PBEsol predicts that TaPd7 [I4/mmm] (+1.5% biaxial strain in the (110) plane) has a theoretical E_gap of 0.00 eV.
GW (G0W0@r2SCAN) gives monoclinic BiSbSe3 [P21/m, No. 11] a theoretical E_gap of 0.86 eV.
HSE06 predicts that cubic F6Fr2Ni [Fm-3m, No. 225] (biaxial ε_∥ = +1.5%, (001) plane) has a theoretical E_gap of 4.48 eV.
HSE06 predicts that cubic Ga6Zr [Fm-3m, No. 225] has a theoretical E_gap of 0.00 eV.
PBEsol+DMFT predicts that orthorhombic CaCoP2Rh4 [Immm, No. 71] has a theoretical E_gap of 0.00 eV.
r2SCANh gives MgPbSnTe3 [P3m1] a theoretical E_gap of 0.58 eV.
LDA gives TiSiO4 [Pmmm] a theoretical E_gap of 1.20 eV.
HSE06 gives monoclinic AsCo3P2Sc6 [C2, No. 5] (at 2.5 GPa) a theoretical E_gap of 0.00 eV.